At the HSE06 ΔSCF on r2SCAN+rVV10 geometries level, a surface Hf atom (bonded to 4 O and 2 F, and to O of the adsorbate; 0.9 Å below the adsorbate-free surface's top heavy atom) beside intact adsorbed hexafluoroacetylacetone (enol) on fluorinated monoclinic HfO2(001), with 7.6 bridging F per nm² (coverage 0.95 per nm²) (remark: its lab check passed, but had no case like this; one of several forms of this termination; the surface is metastable, as it has a lower form; at best metastable, as a reacted form is lower; less sure for a transition metal in a compound) shows a Hf 4f7/2 relative binding energy (substrate line set to zero) of -0.08 eV.

At the r2SCAN level, an O vacancy with added H near the HfO₂/Si(001) interface (1.1 Å into amorphous HfO₂ from interface 1, the upper Si(001) face against HfO₂) (remark: one site in one model; not checked against measurements) shows an E_bind(H) referenced to H interstitial 6.9 Å deep in a-HfO₂, EF = EV of Si, positive for binding of 0.15 eV, a H dissociation energy to an interstitial site 6.9 Å into a-HfO₂, EF at the silicon midgap (positive if bound) of 0.15 eV and a H binding energy, EF at the bottom of the Si conduction band, reference interstitial H 6.9 Å into amorphous HfO₂, positive when bound of 0.15 eV.

According to ωB97X-D3(BJ), the precursor complex in the gas-phase ligand metathesis of Ta(CH₃)₂F₃ with Al(CH₃)₃ giving Ta(CH₃)₃F₂ and Al(CH₃)₂F (singlet spin state) has a d(Al–F) for the bond formed by the reaction of 2.01 Å and a Mayer bond order for the aluminum–fluorine bond established in the course of the reaction of 0.28.

According to HSE06, Ag at the Al position in rhombohedral LaAlO₃ has a most positive thermodynamically stable charge state of 2 e and a minimum stable charge state of -2 e.

According to r2SCAN, GaP (F-43m) with Cd on 1.56% of the Ga sites (3.9×10²⁰ cm⁻³) (periodic array of neutral dopants, at the undoped r2SCAN lattice, no spin-orbit coupling) (remark: not checked against measurements) has a free-hole density normalized to the dopant density (p/N_dop) of 1.

According to r2SCAN+rVV10, the etch reaction ScF3(s) + 3 Htfac(g) → Sc(tfac)3(g) + 3 HF(g) (tfac = trifluoroacetylacetonate) of solid ScF₃ (Pm-3m) has a ΔE_overall per atom removed of 2.33 eV.

According to ωB97X-D3(BJ), the protonolysis reaction Al(CH₃)(NH₂)Cl(g) + NH₃(g) → Al(NH₂)₂Cl(g) + CH₄(g) has an entropy of reaction at 298 K and 1 bar of -18.8 J/(mol K) and a ΔZPVE from reactants to products of 0.7 kJ/mol.

According to r2SCAN with a full core hole, an O atom (neighbours Ga at 1.87 Å (which has 4 O), Ga at 1.93 Å (3 O), Zn at 2.10 Å (4 O); 2.94 Å from the defect) at an O vacancy (charge 0; the missing O was bonded to 2 Ga and 1 Zn; nearest metals Ga at 1.2 Å, Ga at 1.6 Å, Zn at 2.1 Å, Zn at 2.8 Å and Ga at 3.2 Å) in amorphous Ga-Zn-O with Ga:Zn = 1:1 (spectrum broadened by 1 eV, photon energies calibrated using the experimental ZnO peak) (remark: not checked against measurements; a learned potential made the glass) has an absolute height of the 1st of 3 peaks in the oxygen K-edge absorption spectrum of 1.40 Mb, a cross section at the 2nd of 3 maxima in the O K-edge NEXAFS of 0.80 Mb and an O K-edge XANES intensity at the top of peak 3 of 3 (as a cross section) of 0.62 Mb.

According to r2SCAN+rVV10, the etch step *NH2 + *NH → *N + NH3(g) (NH3 forming from NH2 and a neighbouring NH; once the site has reacted with 3 HBr) on clean TiN(100) surface (lateral cell area of 1.16 nm²) (remark: not checked against measurements; other bonds change too; the initial surface may have a lower form; the reference surface relaxed to a lower form) has an E_rxn to the separated products, best site found of 0.09 eV.

At the r2SCAN on HSE06 geometries level, a defect pair of S at the N position and Zr at the Al position in w-AlN (charge +1, spin 1/2, about Cs symmetry, nucleus: N with 4 Al at 1.96 to 1.98 Å and 1 Zr at 2.42 Å, 2.42 Å from the atom with the most spin) shows a ¹⁴N quadrupole coupling constant e²qQ/h of -0.36 MHz and a Voronoi atomic spin population ρ of 0.033 electrons.

According to HSE06 ΔSCF on r2SCAN geometries, Ga on Hf's site next to Ti on Hf's site in HfZrO4 (Pc) (polar orthorhombic phase, Hf and Zr in alternate (001) planes, charge -1, atom: O with 1 Ti at 1.80 Å, 1 Zr at 2.19 Å and 1 Ga at 2.35 Å, 1.8 Å from the defect) (remark: such values missed their lab check) has an O 1s core-level shift relative to the same site in the perfect crystal of -0.31 eV and an O 1s core-level shift with respect to the site-averaged pristine bulk value of -0.55 eV.

According to r2SCAN molecular dynamics, the recoil ejection of F from the surface of α-Al₂O₃(0001) slab with O exchanged for 2 F at a density of 2.9 per nm², starting from the clean surface (one trajectory with 10.07 eV imparted along the outward normal to F lying 0.32 Å below the uppermost atom and held to the surface by 2 F-Al bonds, 1.37 nm² surface cell at 0 K) (remark: the fragment may still share charge with the slab where its flight was stopped) has a net potential-energy increase ΔEp after 5.44 fs of 1.26 eV, a net potential-energy increase ΔEp after 11.45 fs of 3.16 eV, a net potential-energy increase ΔEp after 17.13 fs of 4.43 eV, a net potential-energy increase ΔEp after 24.88 fs of 5.53 eV, a net potential-energy increase ΔEp after 33.71 fs of 6.25 eV and a net potential-energy increase ΔEp after 41.86 fs of 6.69 eV.

According to rev-vdW-DF2//r2SCAN+rVV10, the reaction O-InMe2* + OH → O-InMe(OH)* + Me (ligand's substitution by a radical; following O-H* + InMe3 → O-InMe2* + CH4; the grafted In is bonded to one O and one OH of the surface) on bixbyite In₂O₃(111) ALD starting surface with 3.4 bridging hydroxyls (OH) per nm² (1.78 nm² slab cell) (remark: not checked against measurements; other bonds change too) has an E(separated products) − E(separated reactants) of -1.36 eV and a ΔE_des of the gaseous product of 0.19 eV.

At the HSE06 on r2SCAN geometries level, an O atom (bonded to 2 In and 2 Zn; 2.62 Å from the defect) at an O vacancy with one H 2.2 Å away (charge -1; as H on metal; the missing O was bonded to 3 In and 1 Ga; the metals nearest to the vacant site are Ga at 1.6 Å, In at 2.2 Å, In at 2.5 Å, In at 2.5 Å and Ga at 3.4 Å) in amorphous In-Ga-Zn-O (In:Ga:Zn = 2:1:2) (remark: such values missed their lab check; a learned potential made the glass; it may ionize in a larger cell; metals trap two of the electrons, and in HSE06 such forms are almost never as stable as charge +1) shows an electric quadrupole coupling constant C_Q of the O-17 nucleus of 2.41 MHz.

At the rev-vdW-DF2 level, the band of the antisymmetric Si-O stretch of O bonded to two Si (one mode per cell) at the reacting site before the step O-SiMe3* + MgCp2 → O-Mg(C5H5)* + Si(C5H5)Me3 (earlier: SiMe3(NMe2) binds at O-H and loses NMe2 as HNMe2) on α-cristobalite SiO2(101) with 4.9 single silanols per nm² (1.6 nm² cell) shows an average interatomic distance in the bonds that stretch of 1.640 Å.

According to r2SCAN+rVV10, the ligand transfer F* + TaCl5 → Cl* + TaFCl4, which hands Cl to a top La atom (originally bonded to 9 F) on (0001) surface of LaF₃ (lateral cell area of 1.33 nm²) (remark: other bonds change too) has a product-state length of the new Cl-La bond of 2.92 Å.

According to HSE06 on r2SCAN geometries, an In atom (bonded to 6 O at 2.12 to 2.43 Å) in amorphous In-Ga-Zn-O (In:Ga:Zn = 10:1:1) (melt-quench model no. 5, without defects) (remark: such values missed their lab check, which had only other elements; a learned potential made the glass; the sign means little, as η is near 1) has a ¹¹⁵In quadrupole coupling C_Q (eQV_zz/h) of -212 MHz.

At the r2SCAN+rVV10 level, the band of the bend of GeH bonded to two Ge (the higher in wavenumber of 2 such; one mode per cell) at the reacting site after the step GeH3* → GeH* + H2(g) (at two bonded surface atoms (Ge-GeH3 and Ge-H)) on H/Ge(110) (H-capped everywhere but the reacting site) (lateral cell size 1.4 nm²) (remark: not checked against measurements; the product may have lower forms) shows an integrated IR absorption intensity per cell, polarised along the surface normal of 2.7 km/mol.

At the HSE06+D3(BJ) + transition-state theory with a kT/h prefactor level, a regular Al-O bond near the interface of amorphous Al2O3 on SnO(001) (0.4 Å into the amorphous Al2O3 from interface 1, total charge 0, reaction: Al-O + H2O → Al-OH + H-O) (remark: one path at one site in one model; may include a change elsewhere in the stack; not checked against measurements) shows a lg(kf/s⁻¹), ZPE-corrected, at 125 °C of 10.2, a lg(kf/s⁻¹), ZPE-corrected, at 400 °C of 11.6, a log10 kr (s⁻¹, ZPE-corrected, T = 125 °C) of -4.7 and a log10 kr (s⁻¹, ZPE-corrected, T = 400 °C) of 2.7.

According to rev-vdW-DF2, atomic N adsorbed on Ru(0001) precovered with 2.9 tmm per nm² (1.02 nm² cell, tmm: trimethylenemethane) has a nearest surface Ru distance from adsorbate N of 1.89 Å.

At the rev-vdW-DF2 level, the reaction Al(N(CH₃)₂)(Cp)* → Al(Cp)* + N(CH₃)₂* on Al-terminated NiAl(100) shows an aluminum-nitrogen distance in the activated complex (bond being broken) of 3.07 Å, a magnitude of the TS imaginary frequency with the slab atoms held fixed of 135 1/cm, a Q_ads^TS (Bader, net) of -3.21 e and an E_ZPE(TS) − E_ZPE(IS) of -0.04 eV.

At the r2SCAN level, S-for-Si substitution near the Si₃N₄/Si(001) interface (d_int = 3.3 Å (in Si, from interface #1)) (remark: one site in one model; shallow levels aren't counted) shows a charge state of lowest formation energy with EF at the silicon valence band edge of 2 e and a stable charge q with the Fermi energy at the bottom of the Si conduction band of 1 e.

According to rev-vdW-DF2, the reaction Ni(CH2CHCH2)(Cp)* → Ni(Cp)* + CH2CHCH2* on Si-terminated NiSi2(111) precovered with 5.2 I per nm² (simulation cell of 1.15 nm² in the surface plane) has a nickel-carbon distance in the activated complex (bond being broken) of 2.40 Å, a magnitude of the TS imaginary frequency with the slab atoms held fixed of 85 1/cm, a Q_ads^TS (Bader, net) of -0.30 e and an E_ZPE(TS) − E_ZPE(IS) of -0.08 eV.

At the HSE06 level, a defect pair of As at the Si position and vanadium at the Si position in 4H-SiC (P6₃mc, no. 186) (ground-state structure at each charge state q) (remark: not checked against measurements) shows a relaxation volume in charge state 0 of 7.8 Å³, a slope of the defect formation energy versus biaxial strain in the (001) plane (tensile positive) for charge state 0 of -232 meV/%, a strain derivative of the defect formation energy for uniaxial stress along [100] (tensile strain positive), charge state 0, minimum over defect orientations of -93 meV/% and a maximum ∂E_form/∂ε over orientations, uniaxial tension along [100] with lateral relaxation, charge state 0 of -91 meV/%.